Simulation summary

- tetragonal Co4Nb2Ta2SiGe3 [I-42m]: WC (remark: doubtful: it includes the strain energy of another functional's geometry) formation energy -0.60 eV atom⁻¹
- orthorhombic ordered Ga0.75Al0.25N [Amm2], +1.5% uniaxial strain along [001]: hybrid DFT (HSE06) calculated bandgap 3.45 eV; vs measured: Ga0.75Al0.25N (alloy): optical gap 4.2 eV (film, nanostructure, 10 K, approximate absorption edge, waveguide layer in GaN quantum dot heterostructure, photoluminescence excitation)
- hexagonal CdRbP [P-6m2]: v2-sregTM (remark: doubtful: the gap is so narrow that the bands may be inverted) directional harmonic mean hole mass ⟨1/m_h*⟩⁻¹ 0.213 mₑ
- Au2Cu2TiS4 [I-42m]: hybrid DFT (HSE06) calculated bandgap 1.90 eV
- monoclinic Ga2InAlP3As [Cm]: PBEsol+SOC calculated bandgap 1.16 eV
- tetragonal Cu2SrS2 [I4/mmm]: PET-MAD-S 1.6 (machine-learned potential) V/N 17.8 Å3/atom
- V2Ga3 [C2/m]: DFT-LDA density of electronic states g(E) within roughly 0.2 eV on either side of the Fermi level 0.460 states/eV per atom
- orthorhombic Ga2AgCuPt4 [Cmmm]: hybrid DFT (HSE06) bulk modulus B_0 197 GPa
- tetragonal PdSrP [I41md]: SG4 density of electronic states g(E) within roughly 0.2 eV on either side of the Fermi level 0.427 states/eV per atom, Hill-averaged shear modulus G_H 38.41 GPa, polycrystalline Young's modulus (Hill) 100.3 GPa, C11 120.2 GPa, C12 55.99 GPa, C13 67.55 GPa
- tetragonal FeNb5 [P4/mmm]: DFT (r2SCAN) a-axis lattice constant 3.243 Å, c-axis length 9.680 Å, ρ_calc 8.491 g/cc, mean nearest-neighbour (NN) spacing 2.783 Å, shortest Fe–X distance (X in the first shell) 2.737 Å, maximum distance from Fe to its first-shell neighbors 2.737 Å
- monoclinic AcCsSeS [P2/m]: PBEsol+SOC (remark: doubtful: it includes the strain energy of another functional's geometry) formation energy -1.81 eV atom⁻¹
- monoclinic InCdAgS3 [Cm]: PET-OMat-S (machine-learned potential) formation energy -0.50 eV atom⁻¹